At the PBEsol level, randomly placed Pd atoms on Mo sites in Mo (Im-3m) (12.0 per 100 lattice sites) shows an rms displacement u$_{rms}$ of atoms from their lattice sites of 0.08 Å and a maximum principal strain of any cell against the equal-volume ideal crystal, uncertainty up to 2 percentage points of 0.3 %.
At the PBEsol level, randomly distributed substitutional Sn on Si sites in CoSi$_{2}$ (Fm-3m, #225) (12.1 per 100 lattice sites, or 18% of the Si sites) shows an rms displacement u$_{rms}$ of atoms from their lattice sites of 0.17 Å and a maximum principal strain of any cell against the equal-volume ideal crystal, uncertainty up to 2 percentage points of 0.7 %.